Simulation summary

- D022-MgAl3: PBEsol density 2.50 g cm⁻³, formation energy ΔEcp relative to the most competing phases 18 meV/atom, N(EF) 0.39 per eV per atom
- Ca2 Mo1 O6 Ta1 [P21/m, No. 11]: r2SCAN+DMFT at 600 K proportion of the DMFT states at the poorer bandgap edge belonging to one kind of magnetic ion 47 %
- As2 Fe2 H2 O10 Pb1 [C2/m, No. 12]: r2SCAN+U formation energy -1.5 eV per atom
- Hg1 Li1 Rb1 S2 [I-4m2, No. 119]: HSE06 calculated smallest direct band-gap energy Eg,dir 2.05 eV
- Ag2 Cd1 S2 Se2 Sn1 [C2, No. 5]: r²SCAN density 5.30 g cm⁻³, formation energy ΔEcp relative to the most competing phases 4 meV/atom, cohesive energy Ec 3.06 eV per atom
- Mg3 Te4 Zn1 [P-43m, No. 215]: r2SCAN+rVV10 bulk modulus B0 41 GPa
- In2 S4 Te1 [I4/m, No. 87]: AFQMC on cohesion (against r2SCAN) auxiliary-field quantum Monte Carlo correction to the cohesive energy 0.10 eV per atom
- HfZrC [Imma], (101) surface: PBEsol surface formation energy 2.4 J m⁻²
- Tc1 Zn4 Zr5 [P4/mmm, No. 123]: r²SCAN mean atomic volume 18 A^3/atom
- Cd1 Hg1 Te2 [R3m, No. 160]: HSE06 calculated electronic band gap 0.6 eV
- Ga1 Mo1 O6 V2 [R3, No. 146]: r²SCAN formation energy -2.2 eV per atom
- Bi3 S6 Sb1 (20-1) surface [P21/m, No. 11]: r2SCAN+rVV10 surface formation energy 0.4 J m⁻²
- Al3 Cr1 (112) surface [I4/mmm, No. 139]: r²SCAN surface formation energy 1.3 J m⁻²
- Ga1 V8 (2-1-13) surface [R-3, No. 148]: r²SCAN surface formation energy 2.3 J m⁻²
- Na8As2Te [Immm]: HSE06 calculated smallest direct band-gap energy Eg,dir 0.97 eV
- fluorite cadmium fluoride [Fm-3m, No. 225]: r²SCAN bulk modulus B0 113 GPa; vs measured: bulk modulus 100.53 GPa (fluorite, 295 K, isothermal, ultrasonic pulse)
- knebelite (MnFeSiO4): r2SCAN+U+rVV10 calculated electronic band gap 2.4 eV
- Ba1 Mn1 O24 Sr7 Ti7 (11-20) surface [R3m, No. 160]: r²SCAN surface formation energy 1.4 J m⁻²
- Po1 Si1 [R3m, No. 160]: r2SCAN+rVV10 mean atomic volume 28 A^3/atom
- ThMo2Si2C [P4/mmm]: r²SCAN modulus of rigidity 108 GPa, modulus of elasticity in tension 274 GPa
- sodium iodate [R3m, No. 160]: diffusion Monte Carlo on cohesion (with LDA's fixed nodes, against r2SCAN) diffusion Monte Carlo correction to the cohesive energy -0.12 eV per atom
- hexagonal Y(OH)3 [P63/m]: r2SCAN+rVV10 modulus of rigidity 36 GPa, modulus of elasticity in tension 95 GPa
- Au2 Rb6 Se1 [Immm, No. 71]: r2SCAN+rVV10 formation energy -0.5 eV per atom
- Ag1 F5 Mg2 [Cmcm, No. 63]: HSE06 magnetic moment per atom 0.0 Bohr magnetons per atom